Computed values

Q: What does DFT-LDA give for TaGeSi(010) in Fdd2 (10.9 Å thin film)?
A: The surface energy per unit area is 2.14 J m-2.

Q: What does r2SCAN meta-GGA give for CoNiGeSi(100) in P2$_1$ (9.0 Å thin film) (remark: doubtful: it includes the strain energy of another functional's geometry)?
A: The surface energy per unit area is 0.96 J m-2.

Task: estimate the DFT (PBEsol) result for Ca$_4$AsSbO(100) in I4mm (9.1 Å thin film).
Answer: surface energy per unit area 0.85 J m-2

Task: estimate the PET-OMat-S (machine-learned potential) result for NiAuSn$_2$(11$\bar{2}$0) in P$\bar{3}$m1 (4.2 Å thin film).
Answer: surface energy per unit area 0.68 J m-2

Task: estimate the PET-MAD-S 1.6 (machine-learned potential) result for YScAlN$_3$(11$\bar{2}$0) in P3m1 (9.6 Å thin film).
Answer: surface energy per unit area 2.04 J m-2

Q: What does r2SCAN meta-GGA give for pyrite-type NiS$_2$(110) in Pa$\bar{3}$ (7.8 Å thin film) (remark: doubtful: it includes the strain energy of another functional's geometry)?
A: The surface energy per unit area is 0.61 J m-2.

Task: estimate the DFT (PBEsol) result for SnGe$_4$SeTe$_4$(11$\bar{2}$0) in R3m (6.3 Å thin film).
Answer: surface energy per unit area 0.46 J m-2

Task: estimate the PET-OMat-S (machine-learned potential) result for CoPt$_2$NiSi$_2$(11$\bar{2}$0) in R3m (5.7 Å thin film).
Answer: surface energy per unit area 1.76 J m-2

Q: What does r2SCAN meta-GGA give for the (10-10) surface of WAl5 in P6322 (4.2 Å film) (remark: doubtful: it includes the strain energy of another functional's geometry)?
A: The surface energy per unit area is 2.12 J m-2.

Q: What does PET-OMAD-S (machine-learned potential) give for Cd$_3$Zn$_2$S$_2$Se$_3$(010) in Cm (6.2 Å thin film)?
A: The surface energy per unit area is 0.41 J m-2.

Q: What does DFT (PBEsol) give for SnSi$_2$CGe$_2$(11$\bar{2}$0) in P3m1 (5.7 Å thin film) (remark: doubtful: the cell's symmetry or starting geometry may have kept it from a lower structure)?
A: The surface energy per unit area is 1.13 J m-2.

Task: estimate the PBE+U result for TiO$_2$(010) in Pnma (7.5 Å thin film).
Answer: surface energy per unit area 0.45 J m-2
Experiment gives TiO2 (rutile, P42/mnm) a mean surface energy of 2.2 J/m² (anhydrous surface).

Q: What does MACE-MPA-0 (machine-learned potential) give for ZrCoNiSi$_2$(100) in I$\bar{4}$m2 (7.4 Å thin film)?
A: The surface energy per unit area is 2.10 J m-2.

Q: What does r2SCAN meta-GGA give for the (010) surface of SiO2 in Pna21 (14.1 Å film) (remark: doubtful: it includes the strain energy of another functional's geometry)?
A: The surface energy per unit area is 2.14 J m-2.
Measurements on SiO2 (phase not stated) find a mean surface energy of 0.307 J/m² (silica).

Task: estimate the SevenNet-0 (machine-learned potential) result for WC-type TaN(11$\bar{2}$0) (8.8 Å thin film).
Answer: surface energy per unit area 1.97 J m-2

Q: What does DFT (PBE) give for TiWAl$_6$(010) in C2/m (5.7 Å thin film)?
A: The surface energy per unit area is 1.83 J m-2.